Task: estimate the HSE06 result for orthorhombic Cs2Te3 (Cmc21).
Answer: calculated energy band gap 1.26 eV

Q: What does r2SCAN give for orthorhombic Li2SiS3 (Cmc21)?
A: The separation between the STH level and the top of the valence band is 1.12 eV and the hole self-trapping energy is 0.27 eV.

Task: estimate the r2SCAN+rVV10 result for a (201)-oriented surface of cubic SrAuGa (P213).
Answer: work function φ 3.40 eV

Task: estimate the r2SCAN result for rhombohedral La2OSeF2 (R-3m).
Answer: formation enthalpy -3.77 eV/atom

Q: What does r2SCAN give for rhombohedral Ti4CN3 (R-3m)?
A: The formation enthalpy is -1.72 eV/atom.

Task: estimate the r2SCAN result for tetragonal LaAlSi (I41md).
Answer: formation enthalpy -0.74 eV/atom

Task: estimate the a search for surface states (r2SCAN) result for calcite-type InBO3 (R-3c) (face: (1 0 4), atoms: as cut).
Answer: calculated part of the energy gap E_g taken up by surface states 1.01 eV, calculated extent of occupied surface states into the band gap 0.46 eV and calculated energy depth to which empty surface states extend into the bandgap 0.55 eV

Q: What does r2SCAN+rVV10 give for orthorhombic Ca3Cd4Sn4 (Immm)?
A: The formation enthalpy is -0.46 eV/atom.

Task: estimate the r2SCAN+rVV10 result for monoclinic Pr4BBr5 (C2/m) (remark: 4f moments left out).
Answer: magnetic moment 0.00 μ_B/atom

Task: estimate the r2SCAN+rVV10 result for orthorhombic TlEr3Te2 (Immm).
Answer: calculated density 9.44 g/cc, ΔE vs. competing phases -7 meV/atom and total DOS at the Fermi energy 0.22 per eV per atom

Task: estimate the r2SCAN result for tetragonal SrTi2Nb2O6 (P4/mmm).
Answer: calculated density 5.75 g/cc, ΔE vs. competing phases 28 meV/atom, cohesion energy 6.60 eV/atom and total DOS at the Fermi energy 0.15 per eV per atom

Q: What does HSE06, as a correction to r2SCAN+rVV10 give for a (10-1)-oriented surface of monoclinic Li2NbOF5 (Cm) (against: InP)?
A: The HSE06-calculated ionization energy (IE) is 10.34 eV and the electron affinity χ calculated with HSE06 is 4.24 eV.

Task: estimate the r2SCAN result for a (010)-oriented surface of orthorhombic Ti4C3 (Cmmm).
Answer: r2SCAN E_ads(NH3, molecular) -0.84 eV

Q: What does r2SCAN give for a neutral vacant Pt site in hexagonal Li2Pt (P6/mmm) (Pt-rich)?
A: The defect formation energy is 2.37 eV.

Q: What does r2SCAN give for a (100)-oriented surface of monoclinic YMn8Fe4 (Cm)?
A: The surface formation energy is 1.90 J m-2.

Q: What does r2SCAN+rVV10 give for hexagonal CaNi2Zn3 (P6/mmm)?
A: The Wulff shape elongation is 1.09, the Wulff shape flatness is 1, the Wulff area fraction of the main facet family is 31 %, the average surface energy γ_avg of the Wulff particle is 1.552 J m-2, the formation energy E_f of 5 nm NPs is -0.119 eV/atom and the equilibrium crystal shape (ECS) sphericity Ψ is 0.97.

Task: estimate the r2SCANh result for tetragonal Cu2MgSnTe4 (I-42m).
Answer: calculated energy band gap 0.95 eV

Task: estimate the r2SCAN, for its lowest face result for orthorhombic ScZr2Bi (Cmcm).
Answer: surface formation energy per unit area 0.74 J m-2 and Φ 2.95 eV

Q: What does r2SCAN give for a (100)-oriented surface of orthorhombic Sr4Zr3O10 (Fmm2) (remark: perhaps lowered by a distortion)?
A: The surface formation energy is 1.07 J m-2.

Q: What does r2SCAN give for Nb27O (I4/mmm) (no spin)?
A: The calculated density is 8.49 g/cc, the cohesion energy is 6.46 eV/atom and the total DOS at the Fermi energy is 1.148 per eV per atom.

Q: What does RPA, on RPBE's structures give for a (0001)-oriented surface of hexagonal Zr3N (P63/mmc) (sites: 1)?
A: The adsorption energy of CO in the random phase approximation is -3.05 eV.

Q: What does r2SCAN give for a (10-1)-oriented surface of pseudowollastonite-type strontium germanate (C2/c)?
A: The surface formation energy is 0.67 J m-2.

Q: What does r2SCAN give for rhombohedral Zr3Co8Cu (R3m)?
A: The maximum magnetic moment on an individual atom is 1.70 Bohr magnetons, the spontaneous magnetization is 0.70 T, the abs(P(E_F)) is 49 % and the energy gain of the FM state over the most stable alternative spin configuration is 13 meV per magnetic atom.

Q: What does r2SCAN give for Bi2SeS2 (Pnma)?
A: The formation enthalpy is -0.42 eV/atom.

Task: estimate the r2SCAN+rVV10 result for rhombohedral La7CuBr12 (R-3).
Answer: shear modulus of elasticity 10 GPa and Young's modulus 27 GPa

Task: estimate the r2SCAN result for a (10-12)-oriented surface of hexagonal BaAuSb (P63/mmc).
Answer: work function φ 3.34 eV

Task: estimate the r2SCAN+rVV10 result for CuNbO3 (C2/m).
Answer: calculated energy band gap 1.28 eV
Experimentally, it has a band gap of 2.0 eV (monoclinic).

Task: estimate the r2SCAN+rVV10 result for monoclinic Ag2MgSiSe4 (Pc).
Answer: shear modulus of elasticity 13 GPa and Young's modulus 37 GPa

Q: What does the study of a defect (r2SCAN, against HSE06's band edges) give for Co at an interstitial site in cubic ordered Cd0.25Zn0.75Se (P-43m)?
A: The defect formation energy for a midgap Fermi level, minimized over the allowed atomic chemical potentials is 1.66 eV and the energy to form the interstitial from its elemental reservoir at a mid-gap Fermi level is 1.66 eV.

Q: What does PBEsol give for the (201) surface of Y2MgGe2 (P4/mbm)?
A: The surface formation energy is 1.29 J m-2.

Q: What does HSE06 give for monoclinic HgCd2Te3 (Cc)?
A: The calculated minimum direct energy gap is 0.95 eV and the calculated SOC-corrected band gap is 0.65 eV.

Q: What does RPBE give for a (10-10)-oriented surface of hexagonal SrIn2As2 (P63/mmc) (remark: relaxed again to a volume 8% larger than its try's)?
A: The E_ads(C) from RPBE is 4.70 eV.